First-principles data

Formula	System	Functional	Remark	Transition level above valence band of amorphous In3GaZn2O8 (-1/-2) [eV]	Transition level below conduction band of amorphous In3GaZn2O8 (-1/-2) [eV]	Transition level above valence band of amorphous HfO2 (-1/-2) [eV]	Transition level below conduction band of amorphous HfO2 (-1/-2) [eV]
O_i point defect near the interface of a-HfO2 on a-In3GaZn2O8	a-HfO2 side, 5.1 Å from interface 1, nearest neighbors 3 Hf and 1 O (q = +2), 3 Hf (q = -2)	HSE06	one site in one model; a metastable level; includes a wider rearrangement of the stack; the defect moves or rebonds away from this site; this method missed its lab check	0.90	1.37	1.34	4.21